amorphous ternary oxide containing indium and gallium in a mole ratio of 1 to 2, Ga atom (with a share of the trapped electrons; neighbours O at 1.89, 1.93 and 1.96 Å; nearest metal Ga at 2.63 Å; 1.49 Å from the defect) at an O vacancy (charge 0; the missing O was bonded to 3 Ga; nearest metals Ga at 1.5 Å, Ga at 1.5 Å, Ga at 2.4 Å, Ga at 3.0 Å and Ga at 3.0 Å) / HSE06 ΔSCF on r2SCAN geometries (remark: not checked against measurements; a learned potential made the glass) / core-level Ga 2p binding-energy shift (relative to its element's mean in the defect-free film) 0.16 eV
alpha-SnO (P4/nmm, no. 129), nearest-neighbor Na(Sn)–H(i) pair, charge 0 / r2SCAN (remark: such values missed their lab check) / initial-state O 1s binding-energy shift from the perfect crystal (one atom 1.3 Å from the defect's centre) 0.45 eV / initial-state O 1s binding-energy shift from the perfect crystal (one atom 2.3 Å from the defect's centre) -0.45 eV / initial-state O 1s binding-energy shift from the perfect crystal (one atom 2.9 Å from the defect's centre) -0.32 eV / initial-state O 1s binding-energy shift from the perfect crystal (one atom 3.2 Å from the defect's centre) -0.48 eV / initial-state O 1s binding-energy shift from the perfect crystal (one atom 3.7 Å from the defect's centre) -0.01 eV / initial-state O 1s binding-energy shift from the perfect crystal (one atom 3.8 Å from the defect's centre) -0.19 eV
surface reaction CH3C(CH3)N* → CH3C(CH2)N* + H* over θ-CuAl2(101) (Al/Cu termination) / RPBE//rev-vdW-DF2 / activation barrier from the adsorbed reactant 1.21 eV
NiSi2 (Fm-3m, no. 225), point defect Ir(Ni) / r2SCAN (remark: not checked against measurements) / solution energy (against bulk Ir and bulk Ni) -0.84 eV
4H-SiC (P63mc, no. 186), point defect Mo(i), 4H polytype, charge +2, spin 1, about Cs symmetry, nucleus: Si with 4 C at 1.77 to 2.07 Å and 1 Mo at 2.20 Å, 2.2 Å from the atom with the most spin / HSE06 (remark: the ground state is unsure) / net spin on the atom (in its Voronoi cell) 0.021 electrons / net s spin on the atom (in its PAW sphere) -0.003 electrons / net d spin on the atom (in its PAW sphere) 0.006 electrons
β-Si3N4(10-10) with 4.5 NH2 and 4.5 NH per nm², band of the Hf-N stretch of N bonded to two C and Hf (mixed with the rock of CH3 bonded to N; 2 modes per cell) at the reacting site after the step N-H* + Hf(NMe2)4 → N-Hf(NMe2)3* + HNMe2, 1.3 nm² cell / PBEsol (remark: not checked against measurements; the product may have lower forms; less sure, as it couples to atoms that were held; rough, from few k-points) / infrared intensity (per cell, summed over both in-plane directions) 47 km/mol
O vacancy near the SiO2/Si0.5Ge0.5(001) interface, with Si0.5Ge0.5 strained to Si, 0.9 Å into the Si0.5Ge0.5 from interface 1, total charge 0, reaction: Si-Si + H2O → Si-OH + H-Si / r2SCAN+rVV10 (remark: one path at one site in one model; the bonds that change differ from those named; not checked against measurements) / reverse barrier 1.49 eV
a shorted capacitor of wurtzite Ga0.67Sc0.33N (0001) between Zr-ended ZrB2(0001) electrodes, 8 cation planes thick, ordered alloy with zigzag chains of the rarer cation, AlB2-type ZrB2 strained to fit the film, single domain, planes counted from the interface that the polarization points away from / r2SCAN+rVV10 (remark: not checked against measurements; an interface reacted) / out-of-plane polar cation-anion offset in cation plane 7 0.67 Å / out-of-plane polar cation-anion offset in cation plane 8 -1.42 Å
gas-phase protolysis Zr(N(CH3)2)4 + N2H4 → Zr(N(CH3)2)3(NH2NH) + HN(CH3)2 / PBE0-D3(BJ)//ωB97X-D3(BJ) (remark: the same calculation in ωB97M-V missed its lab check on transition metals' reaction enthalpies) / reaction enthalpy at 298 K -24.1 kJ/mol
clean Rh(111), ordered monolayer of the thiol C12H10S (R-SH → RS* + ½ H2, R = biphenyl-4-yl), 4.6 molecules per nm², 2 per cell / optB88-vdW on rev-vdW-DF2 geometries (remark: not checked against measurements; noisy by about 0.05 eV) / work function of the uncoated surface 5.46 eV
aqueous cleavage of the Si-Si bond of SiH(OH)-SiH2 in the ring SiH(OH)(SiH2)5 (a cluster model of amorphous silicon) by F⁻, 3 further explicit waters, etchant at 1 mol/L, associative path / r2SCAN-D4/SMD//B3LYP-D4 (remark: this method missed its lab check; rough, as its top isn't a saddle) / Gibbs energy barrier at 25 °C (largest rise from the reactants or any minimum reached first) 45.0 kJ/mol / log10 of the Eyring rate per bond in s⁻¹ (25 °C, 1 mol/L of etchant) 4.9
unsupported 6-cation-layer ZrO2 (001) slab cleaved from the monoclinic P21/c phase, 2×1 cell, bare, doped with 1 Hf for Zr per 54 Å² cell, dopants in the outermost cation layer / PBEsol on r2SCAN+rVV10 geometries (remark: the same calculation in r2SCAN+rVV10 missed its lab check) / segregation energy from the film's middle (negative if favorable) 0.066 eV per Hf
O on N's site with added H near the interface of Si3N4 on the polar faces of GaN, 3.9 Å into the GaN from interface 1, the Ga face, (0001), of GaN against Si3N4 / r2SCAN (remark: one site in one model; not checked against measurements) / binding energy (positive if bound) relative to interstitial H 4.9 Å into the GaN (Fermi level at the VBM of GaN) -0.84 eV / binding energy (positive if bound) relative to interstitial H 4.9 Å into the GaN (Fermi level at mid-gap of GaN) -0.84 eV / binding energy (positive if bound) relative to interstitial H 4.9 Å into the GaN (Fermi level at the CBM of GaN) 0.84 eV
amorphous ternary oxide containing indium and zinc in a mole ratio of 1 to 3, O atom (bonded to 4 Zn at 1.94 to 2.05 Å), defect-free, quenched sample 7 / r2SCAN (remark: such values missed their lab check; a learned potential made the glass) / quadrupole coupling C_Q of ¹⁷O 2.16 MHz / field-gradient asymmetry η 0.54
alpha-MoTe2, point defect Li(Mo), with the pure elements as reservoirs / rev-vdW-DF2 with HSE06 band edges (remark: not checked against measurements) / formation energy with Fermi level in mid gap 2.11 eV / most stable charge with Fermi level in mid gap -1 e
an O vacancy with added H near the interface of amorphous HfO2 on amorphous SiO2, 2.0 Å into the amorphous HfO2 from interface 1 / HSE06 (remark: one site in one model; the defect moves or rebonds away from this site; a lower structure may be missing; the passivant doesn't stay bonded at the defect; a nearby site is lower; a lower state of another sort isn't counted; includes a wider rearrangement of the stack; not checked against measurements) / binding energy (positive if bound) relative to a free H atom (Fermi level at the VBM of amorphous HfO2) 4.62 eV
Si(111), with one H on each top Si atom, then modified (added HCl: 2.6 per nm²), recoil ejection of Si from the surface, kick along the outward normal to the Si atom and not to its ligands, which has 1 Si-Si and 3 Si-Cl bonds to the surface or its ligands and lies 0.82 Å below the highest atom, 1.15 nm² cell at 0 K / r2SCAN+rVV10 on r2SCAN geometries (remark: the same calculation in r2SCAN missed its lab check on differences between elements' cohesive energies) / frozen-atom removal energy (to take neutral Si far away with every atom frozen) 12.42 eV
(0001) face of wurtzite-structure ZnO after hydroxylation, carrying 5.6 OH bridges per nm², S atom (in SH; bonded to H, and to Zn of the surface) of the adsorbed product of the step OH* + H2S → SH* + H2O, coverage 0.92 per nm² / r2SCAN ΔSCF on r2SCAN+rVV10 geometries (remark: not checked against measurements; the slab has an unscreened polarization field; the product may have lower forms) / core-level S 2p3/2 binding-energy shift (relative to S bonded to 2 H in gaseous H2S) -5.30 eV / initial-state part of the S 2p3/2 shift (relative to S bonded to 2 H in gaseous H2S) -2.75 eV / final-state (screening) part of the S 2p3/2 shift (relative to S bonded to 2 H in gaseous H2S) -2.55 eV
a-InGaZnO (In:Ga:Zn = 1:3:6), O atom (bonded to 1 Ga and 3 Zn; 3.17 Å from the defect) at interstitial H (charge -1; as a hydroxyl; nearest metals Zn at 2.6 Å, Zn at 2.6 Å, Zn at 2.6 Å, Ga at 2.6 Å and Zn at 2.8 Å) / r2SCAN (remark: such values missed their lab check; a learned potential made the glass; it may ionize in a larger cell; metals trap two of the electrons, and in HSE06 such forms are almost never as stable as charge +1; includes a lasting rearrangement of the glass) / quadrupole coupling C_Q of ¹⁷O -2.63 MHz / field-gradient asymmetry η 0.74
3-atom Rh cluster on the bare RuO2(110) surface, lowest form found, unreacted with the surface / RPBE (remark: the same calculation in r2SCAN+rVV10 missed its lab check; the intact adatom is only metastable; the slab's magnetism may be an artefact; its magnetic state differs between methods) / binding energy per atom against isolated adatoms (positive if bound) 0.79 eV / energy to detach one atom as an isolated adatom 1.47 eV
short-circuited ZrB2(0001)/HfO2(001)/ZrB2(0001) capacitor with a polar Pca2_1 film and Zr-terminated electrodes, 8 cation planes thick, AlB2-type ZrB2 strained to fit the film, abrupt single-domain model, polarization counted from cubic fluorite / TASK on r2SCAN+rVV10 geometries (remark: the same calculation in HSE06 missed its lab check) / electron barrier (interface that the polarization points away from) 1.51 eV / electron barrier (interface that the polarization points toward) 0.84 eV / hole barrier (interface that the polarization points away from) 4.29 eV / hole barrier (interface that the polarization points toward) 4.97 eV
a-InGaZnO (In:Ga:Zn = 1:1:4), 48 Zn atoms, defect-free, quenched sample 5 / HSE06 on r2SCAN geometries (remark: such values missed their lab check; a learned potential made the glass) / mean size of the quadrupole coupling C_Q of ⁶⁷Zn (over all) 22.9 MHz / mean size of the quadrupole coupling C_Q of ⁶⁷Zn (over the 39 bonded to 4 O) 22.1 MHz / mean size of the quadrupole coupling C_Q of ⁶⁷Zn (over the 8 bonded to 5 O) 22.2 MHz
HfO2:Y (Pca2₁, 12.5% cation-site substitution, 3.12% of O sites vacant for charge balance), (001) film at -2% biaxial strain, one quasi-random Hf28Y4O62 cell / r2SCAN+rVV10 / density 9.988 g/cm³ / effective polar phonon frequency 305 cm-1
(V_N + 2H) defect near the interface of Al2O3 with the GaN(0001) substrate, 4.1 Å into the GaN from interface 1, the Ga face, (0001), of GaN against Al2O3 / HISS (remark: one site in one model; not checked against measurements) / passivation reaction energy (negative if exothermic) exchanging atoms with H2 molecules (Fermi level at mid-gap of GaN) -0.01 eV